* unmodified tungsten (110), ordered monolayer of the carboxylic acid C12H24O3 (R-COOH → RCOO* + ½ H2, R = 11-hydroxyundecyl): rev-vdW-DF2 (remark: this kind of calculation missed its lab check; at one density or more, a carboxylate has bent over, and binds through its carbon too) grafting density giving the lowest per-molecule energy (of 3.54, 4.04 and 4.72) 3.54 molecules/nm²
* α-cristobalite SiO2(101) with 4.9 single silanols per nm², Ta atom (in C6H21HfN3O4Ta; bonded to 4 O, and to 2 O of the surface) of the adsorbed product of the step Ta-O-H* + Hf(NMe2)4 → Ta-O-Hf(NMe2)3* + HNMe2 (earlier: TaCl5 binds at O-H and loses Cl as HCl, then H2O replaces the grafted group's Cl with OH, releasing HCl (four times)), coverage 0.61 per nm²: r2SCAN ΔSCF on r2SCAN+rVV10 geometries (remark: its lab check passed, but had no case like this; its calibration, in a metal, may not carry over; the product may have lower forms; less sure, as electrons probably drifted into a level that the hole pulls down; less sure for a transition metal in a compound) Ta 4f7/2 binding energy (referenced to the vacuum level of the adsorbate-free surface, calibrated to one measured line) 31.82 eV
* Cl⁻ formation from gaseous MoCl3 by electron-induced ion-pair dissociation, leaving MoCl2⁺: B2GP-PLYP-D3(BJ)//ωB97X-D3(BJ) (remark: not checked against measurements) 0 K thermochemical threshold energy 9.04 eV
* otherwise H-covered Si(110), reaction SiH2Cl2(g) → SiHCl2* + H* (dissociative adsorption) at two bonded surface atoms (bare Ge and bare Ge), 1.25 nm² cell: HSE06-D3(BJ)//r2SCAN+rVV10 with a CCSD(T) cluster correction (remark: not checked against measurements) binding energy before reaction (negative if bound) -0.44 eV, reaction energy relative to the separated reactants -1.96 eV
* AlN (wurtzite), Yb content 16.7% of cation sites, fully relaxed, single Al40Yb8N48 SQS: PBEsol (remark: not checked against measurements) cell length a 3.220 angstrom, c-axis length 5.055 angstrom
* gas-phase dissociative ionization e⁻ + ZnMe(nBu) → Zn(nBu)⁺ + CH3 + 2 e⁻: r2SCAN-D4//ωB97X-D3(BJ) (remark: not checked against measurements) 0 K thermochemical threshold energy 9.70 eV
* In-Ga-Zn oxide (amorphous, 2:2:1 metal atomic ratio), O atom (bonded to 1 In, 1 Ga and 2 Zn; 3.93 Å from the defect) at interstitial H (charge -1; as H on metal; nearest metals Zn at 1.6 Å, In at 2.3 Å, In at 2.6 Å, Ga at 3.4 Å and In at 3.6 Å): HSE06 on r2SCAN geometries (remark: such values missed their lab check; a learned potential made the glass; usually not the lowest form at this charge) ¹⁷O QCC (C_Q) -3.76 MHz
* a shorted capacitor of polar (Pca21) Hf0.5Zr0.5O2 (111) between Ru(0001) electrodes, 6 cation planes thick, ordered alloy, hcp Ru strained to fit the film, abrupt single-domain model, polarization counted from cubic fluorite, with 1/4 O removed for each outermost cation at its top interface, polarized toward the top interface: r2SCAN+rVV10 (remark: the same calculation in HSE06 missed its lab check) n-type SBH (polarization away from the interface) 1.80 eV, electron barrier height for polarization directed toward the interface 1.87 eV, Φ_p (P pointing away from the interface) 2.79 eV, p-type SBH (polarization into the interface) 2.72 eV